a shorted capacitor of polar (Pca21) ZrO2 (001) between Ti-ended TiN(111) electrodes, 8 cation planes thick, rock-salt TiN strained to fit the film, abrupt single-domain model, polarization counted from cubic fluorite, with 1/2 F added for each outermost cation at its top interface
functional: PBEsol on r2SCAN+rVV10 geometries
remark: not checked against measurements; a band edge is near the Fermi level in r2SCAN+rVV10, so carriers may spill into the film; electrons in the film probably pin an interface's barrier
average electron barrier of the two contacts, poled up minus poled down: 0.27 eV

a shorted capacitor of wurtzite Al0.67Sc0.33N (0001) between Ti-ended TiN(111) electrodes, 8 cation planes thick, ordered alloy with zigzag chains of the rarer cation, rock-salt TiN strained to fit the film, abrupt single-domain model, with Hf in place of all the outermost cations at its top interface
functional: PBEsol on r2SCAN+rVV10 geometries
remark: not checked against measurements; the electrode is strained by up to 5.6%
average electron barrier of the two contacts, poled up minus poled down: -0.53 eV
energy difference between polarization states (up minus down): -0.75 J/m²

MFM capacitor at V = 0 (film: Pca21 ZrO2 (001), both electrodes: Mo (110)), 8 cation planes thick, bcc Mo strained to fit the film, abrupt single-domain model, polarization counted from cubic fluorite, with 1/2 O removed and 1/2 N added for each outermost cation at its top interface
functional: LDA on r2SCAN+rVV10 geometries
remark: not checked against measurements
average electron barrier of the two contacts, poled up minus poled down: -0.28 eV
energy difference between polarization states (up minus down): -0.19 J/m²

shorted metal-ferroelectric-metal structure of Pca2_1 Hf0.5Zr0.5O2(001) with Ta-terminated TaN(111) as top and bottom electrodes, 8 cation planes thick, ordered alloy, rock-salt TaN strained to fit the film, abrupt single-domain model, polarization counted from cubic fluorite, with 1/2 F added for each outermost cation at its top interface
functional: RPBE on r2SCAN+rVV10 geometries
remark: not checked against measurements; an electrode reconstructed
average electron barrier of the two contacts, poled up minus poled down: -0.59 eV
energy difference between polarization states (up minus down): -0.06 J/m²